1. Li3PSe4 in Pmn21: vdW-DF3-opt1 (remark: doubtful: it includes the strain energy of another functional's geometry) ΔH_f -0.77 eV atom⁻¹
2. TiTa3C2P2 in P3m1: vdW-DF-cx ΔH_f -0.97 eV atom⁻¹
3. FrCs5H2F4 in C2/m: PBEsol ΔH_f -1.82 eV atom⁻¹
4. BaPtCuGe2 in I-4m2: PBEsol ΔH_f -0.54 eV atom⁻¹
5. InAl2BAs4 in Amm2: BEEF-vdW ΔH_f -0.08 eV atom⁻¹
6. Hf3TaPd2Si4 in Cm: BEEF-vdW ΔH_f -0.75 eV atom⁻¹
7. Ba2Bi2O2TeS2 in C2/m: PBEsol ΔH_f -1.50 eV atom⁻¹
8. LiRh2Mg in Fm-3m: HSE06 ΔH_f -0.29 eV atom⁻¹
9. TaNbAsBi in Pc: HSE06 ΔH_f -0.11 eV atom⁻¹
10. LiCuGa2Se4 in I-4: PBEsol+D3(BJ) (remark: doubtful: it includes the strain energy of another functional's geometry) ΔH_f -0.60 eV atom⁻¹
11. Rb3LuCl6 in R-3: optPBE-vdW ΔH_f -2.36 eV atom⁻¹
12. Ba2AlNbO6 in Fm-3m: r2SCAN ΔH_f -3.28 eV atom⁻¹
13. CsZnSb in R3m: HSE06 (remark: doubtful: it includes the strain energy of another functional's geometry) ΔH_f -0.41 eV atom⁻¹
14. HfPtAg2 in I4/mmm: HSE06 ΔH_f -0.42 eV atom⁻¹
15. Ba2HFCl2 in P-4m2: vdW-DF2 ΔH_f -2.76 eV atom⁻¹
16. Ag2CrInO4 in C2/m: PBEsol (remark: not the ground state) ΔH_f -1.16 eV atom⁻¹